Simulation summary

PBEsol run on YNi4Ga2Al (R-3m), (11-20) surface, 4.0 Å film finished: surface energy = 1.73 J/m2
HSE12 run on wurtzite gallium arsenide (P6_3mc, no. 186) finished: calculated widest gap near the Fermi level = 1.775 eV, calculated gap between filled and empty levels = 1.775 eV; vs observed: GaAs (phase not stated): band gap = 1.43 eV (low-temperature grown)
SCAN+rVV10 run on magnesium tantalum titanium nitride (Mg4Ta3TiN8) (R-3m, no. 166), neutral missing Ta atom (VTa), 32-atom cell finished: density of states within about 0.4 eV of the Fermi level = 0.167 states/eV per atom
PET-OMat-S (machine-learned potential) run on In5NP2As2 (Cm, no. 8), neutral As antisite on the P site (AsP) (site 2 of 2), 30-atom cell, from the pure elements finished: defect formation energy = 0.04 eV
r2SCAN run on palladium(II) selenide (R3m, no. 160), (11-20) slab, 15.9 Å film finished: mean distance to the nearest neighbour = 2.517 Å, distance between the film's outermost nuclei = 14.49 Å, shortest distance between two atoms = 2.482 Å
r2SCAN+rVV10 run on hafnium tungsten titanium telluride (Hf2WTiTe8) (C2/m, no. 12) finished: mean distance from Hf to its 6 nearest neighbours = 2.850 Å
r2SCAN+SOC run on Ru3AuAl4 intermetallic (Pmmm, no. 47), Si replacing Al (SiAl) (next to 6 Al and 8 Ru), 1 in 16 (remark: doubtful: it includes the strain energy of another functional's geometry) finished: substitution energy = 0.27 eV
PBEsol run on BeZn4S3Te2 (R3m, no. 160) (remark: without LO-TO splitting) finished: top optical phonon = 503 cm-1
N12 run on Fe3C-type Pt3Si, Ga replacing Si (GaSi), 1 in 8 (remark: doubtful: it includes the strain energy of another functional's geometry) finished: substitution energy = 0.49 eV
mBEEF run on Ca2SiTeSe3 (Amm2, no. 38) (remark: doubtful: the cell and its end members may not have kept one structure) finished: energy of mixing from Ca2SiSe4 and Ca2SiTe4 in the Cmmm structure = -16.10 meV/atom
HSE06 run on RhAuIn4 intermetallic, (101)-oriented film, about 7 Å thick ({111} on the underlying cubic axes), with Tl for the outermost In finished: work function = 3.93 eV
vdW-DF run on cobalt titanium sulfide (CoTi2S4) (C2/m, no. 12), (010) slab, 6.6 Å film finished: density of states within about 0.2 eV of the Fermi level = 0.578 states/eV per atom
LDA run on Hg2SSe (I-42d), (110) surface, 8.5 Å film finished: electron affinity = 4.88 eV
r2SCAN+rVV10 run on zinc molybdenum fluoride (ZnMoF6) (C2/m, no. 12) finished: energy of formation = -2.62 eV/atom
HSE06 run on Mg2Zn3S5 (I-4m2) finished: lattice constant a = 3.899 Å, lattice constant c = 27.67 Å, density = 3.198 g/cm³, mean distance to the nearest neighbour = 2.376 Å, shortest distance between two atoms = 2.360 Å
HSE06 run on strontium cadmium arsenide (Sr2CdAs2) (Cmc2_1, no. 36), (100) slab, 4.4 Å film finished: calculated band gap = 0.83 eV